Computed values

## Rh_Ni in NiAl(100) (Al-terminated, site depth 1.4 Å)
RPBE on rescaled rev-vdW-DF2 geometries results
remark: the same calculation in rev-vdW-DF2 missed its lab check on pure metals
segregation energy relative to the equivalent site 4.3 Å below the surface (negative if this site is favored): -0.08 eV

## Hf [P63/mmc], Ir substituting for Hf at the I2 intrinsic stacking fault on (0001)
RPBE on r2SCAN geometries results
remark: not checked against measurements; a lower structure may be missing
E_seg at the site nearest the fault plane, negative for binding: -0.098 eV
segregation energy at the lowest-energy site near the fault (negative = bound): -0.169 eV

## HfN [Fm-3m], W on Hf's site at the coherent twin boundary through the cations on (111)
PBEsol on r2SCAN geometries results
remark: not checked against measurements; the reference site may not be converged
E_seg at the site nearest the fault plane, negative for binding: 0.057 eV
segregation energy at the lowest-energy site near the fault (negative = bound): 0.057 eV

## RhAl [Pm-3m], Fe substituting for Rh at the (110) antiphase boundary, shift vector 1/2[1-11], laterally offset from the ideal fault structure
RPBE on r2SCAN geometries results
remark: not checked against measurements; the guest's magnetic state differs between sites; this method finds another magnetic state
E_seg at the site nearest the fault plane, negative for binding: 0.383 eV

## Ta in place of one N atom in the top plane of the N-terminated ε-TaN(10-11) surface, Ta relaxes off the site
RPBE on rescaled rev-vdW-DF2 geometries results
remark: the same calculation in rev-vdW-DF2 missed its lab check on pure metals; reference state: metastable, as a structure with a displaced host atom lies over 1 eV lower
segregation energy relative to the equivalent site 4.8 Å below the surface (negative if this site is favored): -5.90 eV

## Pt [Fm-3m], V replacing Pt at the coherent twin interface with (111) twin plane
PBEsol on r2SCAN geometries results
remark: not checked against measurements; the reference site may not be converged; this method finds another magnetic state
E_seg at the site nearest the fault plane, negative for binding: -0.018 eV
segregation energy at the lowest-energy site near the fault (negative = bound): -0.031 eV

## SiC [P63mc], Na interstitial at the (4,4) quadruple Shockley stacking fault on the (0001) plane, 4H polytype, Zhdanov notation read towards the Si face, charge state +1
HSE06 on r2SCAN geometries (VASP) results
remark: not checked against measurements; uncertain by about 0.01 eV from the potential step across the fault
segregation energy at the lowest site near the fault centre, negative if bound, from the lower-energy side of the polar fault: 0.126 eV

## ZrN [Fm-3m], Cl replacing N at the metal-centered coherent twin boundary (cations on the twin plane), (111),
RPBE on r2SCAN geometries results
remark: not checked against measurements; the reference site may not be converged
E_seg at the site nearest the fault plane, negative for binding: -0.089 eV

## Si [P63/mmc], substitutional N on the Si site at the I3 (T2) (0001) stacking fault, defect charge of +1
r2SCAN (VASP) results
remark: not checked against measurements
E_seg at the site nearest the fault plane, negative for binding: -0.030 eV
segregation energy at the lowest-energy site near the fault (negative = bound): -0.032 eV

## Ge substituting for one Si atom at a depth of 2.6 Å in Si/Ti-terminated Ti5Si3(0001)
RPBE on rescaled rev-vdW-DF2 geometries results
remark: the same calculation in rev-vdW-DF2 missed its lab check on pure metals; reference state: run without spin, though it may be magnetic
segregation energy relative to the equivalent site 5.1 Å below the surface (negative if this site is favored): 0.01 eV

## Zr [P63/mmc], Os substituting for Zr at the I2 intrinsic stacking fault on (0001)
RPBE on r2SCAN geometries results
remark: not checked against measurements; a lower structure may be missing; may be too low, as whole planes slid
E_seg at the site nearest the fault plane, negative for binding: 0.108 eV
segregation energy at the lowest-energy site near the fault (negative = bound): -0.167 eV

## single Nb_Co defect in the first atomic layer of CoSi2(110) (Co/Si termination)
RPBE on rescaled rev-vdW-DF2 geometries results
remark: the same calculation in rev-vdW-DF2 missed its lab check on pure metals; reference state: metastable, as the impurity lies lower away from the site
segregation energy relative to the equivalent site 3.8 Å below the surface (negative if this site is favored): -1.04 eV

## Sc substituting for one Co atom at a depth of 3.0 Å in Co/Si-terminated CoSi(100)
rev-vdW-DF2 results
remark: this method missed its lab check on pure metals
segregation energy relative to the equivalent site 4.3 Å below the surface (negative if this site is favored): -0.84 eV

## Au [Fm-3m], Hf replacing Au at the coherent twin interface with (111) twin plane
RPBE on rescaled r2SCAN geometries (VASP) results
remark: not checked against measurements
E_seg at the site nearest the fault plane, negative for binding: 0.032 eV
segregation energy at the lowest-energy site near the fault (negative = bound): -0.008 eV